Computed values

Within rev-vdW-DF2, cyclo[C(CH3)N(CH3)SiH2N(CH3)] adsorbed on Ni/Si-terminated NiSi(010) (axes b < a < c) is found to have a total net Bader charge summed over the adsorbate atoms of -1.10 e, an adsorption-induced work function change at a coverage of one adsorbate per 1.16 nm² of -0.93 eV and a maximum harmonic vibrational wavenumber of the adsorbate of 3015 cm-1.
CH$_3$CH$_2$I adsorbed on CO-precovered Ir(111) with 7.8 CO per nm² (A = 1.03 nm²) was studied in rev-vdW-DF2 (remark: the layer rearranges into a higher form than its reference, and a lower one may exist), where its total net Bader charge summed over the adsorbate atoms equals 0.41 e, its change in work function due to adsorption equals -1.04 eV and its maximum harmonic vibrational wavenumber of the adsorbate equals 3112 cm-1.
Within r2SCAN+rVV10, O3 adsorbed on bare Ge(111), with adatoms and rest atoms (2×2) (coverage 0.60 per nm², intact) (remark: at best metastable, as a reacted form is lower in r2SCAN+rVV10; a bond of the surface opens) is found to have a q$_{ads}$ (Bader, net) of -1.28 e and an adsorption-induced vacuum level shift of 0.22 eV.
Within rev-vdW-DF2, TaCl5 adsorbed on Si-terminated TaSi2(10-12) precovered with 11.8 Si per nm² (1.53 nm² cell) (remark: a ligand has nearly left the adsorbed molecule) is found to have a total net Bader charge summed over the adsorbate atoms of -0.55 e, a change in work function due to adsorption of 0.09 eV and a maximum harmonic vibrational wavenumber of the adsorbate of 379 cm-1.
SiH$_3$SiH$_2$_ad on the Si termination of tetragonal MoSi$_2$(112) already bearing I adatoms at an areal density of 5.6 nm⁻² (A = 1.24 nm²) was studied in rev-vdW-DF2 (remark: the surface itself rearranges; the layer rearranges into a higher form than its reference, and a lower one may exist; the search may have missed a lower arrangement of the layer), where its total net Bader charge summed over the adsorbate atoms equals 0.02 e, its change in work function due to adsorption equals -0.33 eV and its maximum harmonic vibrational wavenumber of the adsorbate equals 2171 cm-1.
Within rev-vdW-DF2, SiH$_2$Cl$_2$ adsorbed on a silicon-terminated Mo$_3$Si(110) slab precovered with 17.0 oxygen atoms per nm² (A = 1.35 nm²) (remark: the surface itself rearranges; the layer rearranges into a lower form than its reference; it may split as it lands; the search may have missed a lower arrangement of the layer; may include a further rebuilding of the surface) is found to have a total net Bader charge summed over the adsorbate atoms of 0.08 e, a change in work function due to adsorption of -0.28 eV and a maximum harmonic vibrational wavenumber of the adsorbate of 2246 cm-1.
Within rev-vdW-DF2, Ru(acac)2(CO) adsorbed on Al/Ru-terminated RuAl(110) (acac: acetylacetonate) is found to have a total net Bader charge summed over the adsorbate atoms of -2.53 e, an adsorption-induced work function change at a coverage of one adsorbate per 1.77 nm² of -0.66 eV and a maximum harmonic vibrational wavenumber of the adsorbate of 3039 cm-1.
Within rev-vdW-DF2, Me-amd adsorbed on Al/Cu-terminated θ-CuAl2(101) (Me-amd: N,N'-dimethylacetamidinate) is found to have a total net Bader charge summed over the adsorbate atoms of -0.94 e, an adsorption-induced work function change at a coverage of one adsorbate per 1.41 nm² of -0.96 eV and a maximum harmonic vibrational wavenumber of the adsorbate of 3096 cm-1.
SiH2I2 adsorbed on Si-terminated CoSi2(111) precovered with 1.8 PF3 per nm² (1.12 nm² cell) was studied in rev-vdW-DF2, where its total net Bader charge summed over the adsorbate atoms equals 0.05 e, its change in work function due to adsorption equals -0.27 eV and its maximum harmonic vibrational wavenumber of the adsorbate equals 2187 cm-1.
Within r2SCAN+rVV10, acetic acid adsorbed on Cu(100), with half a layer of Cl in fourfold hollows (c(2×2)) (adsorbed as the whole molecule, 0.99 per square nanometre) is found to have a q$_{ads}$ (Bader, net) of -0.01 e and an adsorbate-induced work function change of -0.29 eV.
NH$_3$ adsorbed on N(CH$_3$)$_2$-precovered Mo(321) with 3.6 N(CH$_3$)$_2$ per nm² (A = 1.11 nm²) was studied in rev-vdW-DF2, where its total net Bader charge summed over the adsorbate atoms equals 0.02 e, its change in work function due to adsorption equals -0.24 eV and its maximum harmonic vibrational wavenumber of the adsorbate equals 3439 cm-1.
SiH2I adsorbed on Si-terminated NbSi2(10-12) precovered with 9.1 Cl per nm² (1.53 nm² cell) was studied in rev-vdW-DF2 (remark: the surface itself rearranges; the layer rearranges into a higher form than its reference, and a lower one may exist; the layer has a lower arrangement that the search missed; the search may have missed a lower arrangement of the layer; may include a further rebuilding of the surface), where its total net Bader charge summed over the adsorbate atoms equals 0.05 e, its change in work function due to adsorption equals 0.07 eV and its maximum harmonic vibrational wavenumber of the adsorbate equals 2200 cm-1.